Computed values

Compound, Symmetry, Theory, E(VB) − E(VB−1) [eV]
Ac1 I1 Mg1 O6, P312, r²SCAN, 0.03
Br4 Cs1 K2 Li1, Cmcm, r²SCAN+rVV10, 0.00
Br1 P1 Sr1 Zn1, R3̄m, r²SCAN+rVV10, 0.00
As1 Ba1 Na1 O4, P3m1, r²SCAN, 0.29
Cd1 Mg1 Te2, P3m1, r²SCAN+rVV10, 0.00
O5 S2 Sm2 Ti2, I4/mmm, r²SCAN, 0.00
Ca1 Ge7 N10, Pc, r²SCAN, 0.00
Ca2 I6 Pb1, R3̄m, r²SCAN+rVV10, 0.29
Cu2 Pb1 S4 Si1, P3₂21, r²SCAN, 0.00
C₂H₁₀N₂O₈P₂Zn₂, C2/c, r²SCAN+rVV10, 0.02
Na1 Rb1 Te5, Cm, r²SCAN+rVV10, 1.05
PbSb2O6, P-31m, r²SCAN, 1.33